Compound & Symmetry & System & Method & Remark & Result \\
\hline
chalcopyrite silver indium sulfide & - & (102) slab & r2SCAN+rVV10 & - & specific surface energy 0.61 J m-2 \\
Mn2WO7 & P3 & - & r2SCAN+U+rVV10 & the magnetic order is undecided & magnetic moment per atom 0.00 Bohr magnetons per atom \\
Ru₃GaGe₂ & P4/mmm & - & r2SCAN+DMFT at 600 K with a fixed double counting & - & relative DMFT spectral weight of the magnetic ions at the poorer gap edge (taken as 0 for no gap or a gap set by a wide band) 0.00 % \\
ZrTi₂Nb & P6/mmm & - & r2SCAN meta-GGA & - & elastic shear modulus 33 GPa; Young's modulus 89 GPa \\
MgInGaSe4 & I-4 & (101) surface & r2SCAN+rVV10 & may be polar & specific surface energy 0.62 J m-2 \\
GeMo₂N₄ & Pca2₁ & no spin & r2SCAN meta-GGA & - & formation energy per atom -0.33 eV/atom \\
Ca₇Ru₂O₁₂ & R32 & - & r2SCAN meta-GGA & - & formation energy per atom -2.60 eV/atom \\
AuIn₃As₂Te₂ & P4̄2m & - & G₀W₀@r2SCAN (with r2SCAN's spin-orbit coupling added) & - & calculated G0W0+SOC direct band gap 1.15 eV; calculated direct QP gap minus fundamental QP gap (G_0W_0, SOC included) 0.00 eV \\
HfZrTiMo3 & P-6m2 & - & r2SCAN meta-GGA & - & calculated energy band gap 0.00 eV \\
V₂Mn₂C₃ & Cmcm & - & r2SCAN meta-GGA & - & formation energy per atom -0.24 eV/atom \\
Cs₃LiGe₄ & Pnma & - & r2SCAN meta-GGA & - & V/N 35.4 Å³ per atom \\
Hf₂Ni₆Al₅ & Pm3̄ & - & r2SCAN meta-GGA & - & bulk modulus K 168 GPa \\
Mn4Ni7Zn & P4mm & - & r2SCAN meta-GGA & - & site magnetic moment (max.) 3.63 Bohr magnetons; spontaneous magnetization 0.89 T; abs(P(E_F)) 18 %; lowest energy among non-FM spin configurations, referenced to FM -41 meV per magnetic atom \\
Fe₃Ir₄Ga & P4/mmm & - & r2SCAN meta-GGA & - & magnetic moment per atom 0.61 Bohr magnetons per atom \\
Cs₅AgS₂ & P2₁/c & - & an optimally tuned hybrid (PBE-based, with a spin-orbit correction) & - & offset of the lowest direct gap above the band gap, calculated with the optimally tuned hybrid 0.06 eV \\
Ge₃Si₄P₂S₃ & C222 & - & r2SCAN+rVV10 & - & density 3.24 g cm⁻³; cohesion energy 4.27 eV/atom \\
Cu₂SnTaTe₅ & P2 & - & r2SCAN+rVV10 & - & V/N 28.7 Å³ per atom \\
Sr₂N (strontium subnitride) & R3̄m & (011̄8) slab & r2SCAN+rVV10 & - & work function 2.66 eV \\
Sr₂PbTeSe₂ & I4/mmm & (110) slab & r2SCAN+rVV10 & - & specific surface energy 0.43 J m-2 \\
SiTeSe & P2₁/c & - & r2SCAN+rVV10 & - & density 4.23 g cm⁻³; energy above the convex hull of competing phases -1 meV per atom; cohesion energy 3.64 eV/atom \\
PdTiO4 & Cmmm & - & r2SCANh & - & formation energy per atom -1.86 eV/atom \\
Ag₂TiSnO₆ & P2/m & - & r2SCAN+rVV10 & - & formation energy per atom -1.63 eV/atom \\
CoMn₄FeN₄ & Cmmm & - & r2SCAN meta-GGA & - & E_AFM − E_FM at the same geometry -197.0 meV per magnetic atom; change in ferromagnetic stabilization energy per 1% increase in volume -8.32 meV per magnetic atom; FM/AFM ratio of local magnetic moment magnitudes 0.93 \\
Mg2FeScMo2O8 & Pmma & - & HSE06 hybrid DFT & - & V/N 11.2 Å³ per atom \\
Mg₂Sc₂Se₅ & C2/m & - & r2SCAN+rVV10 & - & density 4.37 g cm⁻³; energy above the convex hull of competing phases 7 meV per atom; cohesion energy 4.59 eV/atom \\
Cu₁₅Fe₃Sc₁₆AlTiO₃₈N & Cm & - & r2SCAN+U & - & elastic shear modulus 49 GPa; Young's modulus 134 GPa \\
RbYO2 & R-3m & - & r2SCAN meta-GGA & - & r2SCAN high-frequency relative permittivity 3.44 \\
CuO (cupric oxide) & Cccm & - & HSEsol & - & magnetic moment per atom 0.00 Bohr magnetons per atom \\
BiRuF₇ & Pnnm & no spin & r2SCAN+rVV10 & - & formation energy per atom -2.14 eV/atom \\
Sc₄AsTe₃ & Cmmm & - & r2SCAN meta-GGA & - & V/N 24.3 Å³ per atom \\
CoPtSi & Pnma & double counting: fixed, kelvin: 600 & PBEsol+DMFT at 600 K with a fixed double counting, paramagnetic & - & band gap of the paramagnetic state from DMFT 0.0 eV; mass renormalisation factor within DMFT 1.90; γ_DMFT per f.u. 17.2 mJ/(mol K²); largest long-lived local moment of the paramagnet along a single axis from dynamical mean-field theory 0.60 Bohr magnetons; largest DMFT instantaneous on-site magnetic moment (z component) 1.47 Bohr magnetons \\
Mo2CoNi3Si3 & Pnma & - & r2SCAN meta-GGA & - & elastic shear modulus 94 GPa; Young's modulus 247 GPa \\